formula & space group & functional & remark & net moment [μB/atom] & observed \\
\hline
Fe3Al & Fm-3m & PBE & - & 1.49 & saturation moment per atom 1.3 μB \\
orthorhombic SmCrO$_3$ (samarium chromite) & No. 62 & PBEsol & in its own antiferromagnetic order; 4f moments left out & 0.00 & - \\